Computed values

formula	symmetry	method	energy of mixing ΔE$_{mix}$ (reference states: ZnGa$_2$O$_4$ and CaGa$_2$O$_4$, both in space group Fd-3m) [meV/atom]
CaZnGa$_4$O$_8$	F-43m	DFT (r2SCAN)	17.35